* GaAl3N3As in P3m1, -0.8% biaxial strain in the (0001) plane: DFT (r2SCAN) (remark: doubtful: the k-mesh, or the interpolation on it, may be too coarse) ⟨σ∥⟩ (tension positive) -2.364 GPa
* monoclinic AlNaSe2 in C2/c, -1.6% isotropic strain within the (001) plane: r2SCAN-L ⟨σ∥⟩ (tension positive) -0.735 GPa
* monoclinic Ag3As11 in Cm, -2% isotropic strain within the (001) plane: DFT-PBEsol (remark: doubtful: a label or description may not fit the structure that was computed) ⟨σ∥⟩ (tension positive) -1.448 GPa
* trigonal Sn2ZrS5Se in P3m1, +1.6% isotropic strain within the (0001) plane: SCAN+rVV10 ⟨σ∥⟩ (tension positive) 2.388 GPa
* cubic InTi3N in Pm-3m, -2% isotropic strain within the (001) plane: rVV10 ⟨σ∥⟩ (tension positive) -1.741 GPa
* hexagonal BiCa in P63/mmc, +0.8% isotropic strain within the (0001) plane: hybrid DFT (HSE06) ⟨σ∥⟩ (tension positive) 0.691 GPa
* monoclinic Ag3CuNa2Cl6 in C2, -2.4% isotropic strain within the (100) plane: DFT (r2SCAN) (remark: doubtful: the cell's symmetry or starting geometry may have kept it from a lower structure) ⟨σ∥⟩ (tension positive) -0.443 GPa
* Sn5S2Se2Te in R3m, +2.4% biaxial strain in the (10-10) plane: DFT (r2SCAN) ⟨σ∥⟩ (tension positive) 1.058 GPa
* cubic WSe3 in Pm-3m, +1.6% isotropic strain within the (001) plane: r2SCAN+SOC ⟨σ∥⟩ (tension positive) 2.527 GPa
* BN in Fmm2, +2% biaxial strain in the (010) plane, other dimensions held: rev-vdW-DF2 ⟨σ∥⟩ (tension positive) 19.57 GPa
* Cu2O in Pn-3m, +3% biaxial strain in the (111) plane, other dimensions held: DFT-PBEsol ⟨σ∥⟩ (tension positive) 6.932 GPa
* hexagonal SnCu3 in P63/mmc, -1% isotropic strain within the (0001) plane: r2SCAN+SOC ⟨σ∥⟩ (tension positive) -1.846 GPa
* O3-CoNaO2, +2% isotropic strain within the (0001) plane: DFT-PBEsol (remark: doubtful) ⟨σ∥⟩ (tension positive) 6.956 GPa
* cubic NiIrBa2O6 in Fm-3m, +1% isotropic strain within the (001) plane: DFT (r2SCAN) (remark: doubtful: two programs disagree under PBEsol) ⟨σ∥⟩ (tension positive) 2.139 GPa
* rhombohedral BiBaO3 in R-3, +2.25% biaxial (11-20) strain at constant perpendicular cell length: hybrid DFT (HSE06) ⟨σ∥⟩ (tension positive) 5.249 GPa
* monoclinic SiO2 in P21/c, -1.5% isotropic strain within the (100) plane: DFT-PBEsol (remark: doubtful: the cells may differ in a second way, such as a distortion that only some of them made, so their differences needn't come from the stated change) ⟨σ∥⟩ (tension positive) -0.053 GPa